Q: What does r2SCAN give for Li2CuF4 [P2/c]?
A: The formation energy is -2.53 eV/atom.

Task: estimate the r²SCAN+rVV10 result for TcSe2O6 [Imm2].
Answer: formation energy -1.03 eV/atom

Task: estimate the r2SCAN result for FeMgAs [Pnma].
Answer: formation energy -0.34 eV/atom

Task: estimate the r2SCAN result for PbPt2Lu2 [P4/mbm].
Answer: formation energy -1.11 eV/atom

Task: estimate the r²SCANh result for Ir3In5Be4S16 [P21/c].
Answer: formation energy -0.85 eV/atom

Q: What does r2SCAN give for Rh17Lu2 [R-3m]?
A: The formation energy is -0.13 eV/atom.

Q: What does r2SCAN give for CsI3 [Pnma]?
A: The formation energy is -0.96 eV/atom.
Experiment gives it a formation enthalpy of -361 kJ/mol, or -0.935 eV/atom (orthorhombic).

Task: estimate the r2SCAN result for RbPt4Sn4 [I4/m] (no spin).
Answer: formation energy -0.51 eV/atom

Task: estimate the r2SCAN result for Ba2TmO3F [I4mm].
Answer: formation energy -3.54 eV/atom

Task: estimate the r²SCAN+rVV10 result for Li2SeBr6 [P-31m].
Answer: formation energy -0.86 eV/atom

Task: estimate the r²SCAN+rVV10 result for Pt2NiCs2Se4 [Fmmm].
Answer: formation energy -0.81 eV/atom

Task: estimate the r2SCAN result for Ca2CrRuO6 [P21/m].
Answer: formation energy -2.41 eV/atom

Task: estimate the r²SCAN+rVV10 result for marcasite-type MnSb2 [Pnnm].
Answer: formation energy -0.13 eV/atom

Task: estimate the HSE06 result for Lu4B2O9 [P21/c].
Answer: formation energy -3.33 eV/atom

Task: estimate the r²SCAN+U result for Sr2FeGaO5 [Ima2].
Answer: formation energy -2.55 eV/atom

Task: estimate the r²SCAN+U result for CsFeSe2O8 [P-3m1].
Answer: formation energy -1.20 eV/atom